YLuAsBi(112̄0) slab [R3m, rhombohedral], 8.4 Å thick; DFT-PBE; E_surf: 1.02 J/m^2
AlScO₃(112̄0) slab [R3m, rhombohedral], 9.6 Å thick; DFT-PBEsol; E_surf: 1.38 J/m^2